formula & symmetry & system & experiment & functional & result \\
\hline
alpha-Sn & Fd-3m & - & Debye temperature 210 K (gray, calorimetric, low-temperature limit); Sn (I41/amd): Vickers hardness 5 kgf/mm² (typical value), transverse speed of sound 1.67 km/s (298 K); Sn (phase not stated): longitudinal speed of sound 3.32 km/s (bulk (plate) velocity) & PET-OMAD-S (machine-learned potential) & Vickers hardness (empirical model) 2.787 GPa; polycrystalline longitudinal elastic wave velocity vl 3.425 km s⁻¹; aggregate shear-wave velocity VS 1.805 km s⁻¹; Debye temperature ΘD from the average sound velocity 184.0 K \\
wurtzite aluminum antimonide & - & -2.4% isotropic strain within the (0001) plane & AlSb (F-43m): smallest direct gap 2.22 eV (single crystal, 300 K, p-type, electroreflectance) & HSE06@PBE & computed min. direct gap 1.888 eV \\
Sr3HfNb2O9 & Cmmm & at a pressure of 2 GPa & - & PET-MAD-S 1.6 (machine-learned potential) & atomic volume 13.3 Å³/atom \\
InGaSe2 & R3m & - & - & PET-OMat-S+D3(BJ) (machine-learned potential) & E_form -0.50 eV per atom \\